Calculated properties

| compound | system | theory | remark | highest temperature of the ALD window, scanned from 50 to 400 °C [°C] |
|---|---|---|---|---|
| thermal ALD of Ni on Ni(111) from NiCp(NO), then H2 | doses: 10 Pa for 2 s then 100 Pa for 10 s, with 5 s purges | a mean-field microkinetic model on r2SCAN+rVV10//rev-vdW-DF2 (worse than guessing on published processes) | this model missed its lab check; the model has no sink for the precursor's carbon, so any that stays limits growth; no sign that the precursor is stable | 400 |
| thermal ALD of TiN on N/Ti-terminated TiN(100) from Ti(N(CH3)2)3Cp, then (CH3)3CNH2 | doses: 10 Pa for 2 s then 100 Pa for 10 s, with 5 s purges | a mean-field microkinetic model on rev-vdW-DF2 (worse than guessing on published processes) | this model missed its lab check; the model lacks some of a nitride's states, so a lack of growth may be false; growth from the precursor alone may be false; the model has no sink for the precursor's carbon, so any that stays limits growth; no sign that the precursor is stable; the precursor may go on decomposing, so the real window may end far lower; the film may be impure | 375 |